Computed values

crystal & symmetry & case & theory & remark & theoretical smallest direct gap [eV] \\
\hline
KAsSeO₆ & P312 & (112̄0) surface, 7.3 Å thick film & HSE12s & - & 4.583 \\
GeRhTe₃ & R3̄ & two-dimensional (2D) nanosheet, 3 monolayers & rVV10 & doubtful: the gap is so narrow that the bands may be crossed or inverted & 0.392 \\
LaTaO₄ & I4₁/a & (001) surface, 11.5 Å thick film & HSE06 & - & 5.916 \\
ordered Cd₀.₂Hg₀.₈S & Cm & (010) surface, 8.3 Å thick film & HSEsol & - & 1.646 \\
Fr₂Na₃I₅ & C2/m & (010) surface, 4.9 Å thick film & HSE06 & - & 4.495 \\
ordered MoSe₀.₅Te₁.₅ & C2/m & two-dimensional (2D) nanosheet, 1L & vdW-DF-C09 & - & 1.195 \\
Ag₂GaBS₄ & I4̄ & (100) surface, 8.2 Å thick film & HSE06 & - & 2.681 \\
IrSF & P3m1 & two-dimensional (2D) nanosheet, 4 monolayers & HSE06+D3(BJ) & - & 1.048 \\